crystal, symmetry, functional, BSE binding energy of the lowest singlet exciton [eV], first bright exciton energy above S_1 [meV], total oscillator strength per unit volume of the lowest-energy bright exciton [per nm³], first bright exciton's oscillator strength in its most strongly absorbed polarisation [per nm³], E(S_1) − E(T_1) [meV]
RbLiHfO3, Cmcm, the Bethe-Salpeter equation (on r2SCAN's bands), 1.039, 9, 1.51, 4.5, 225.8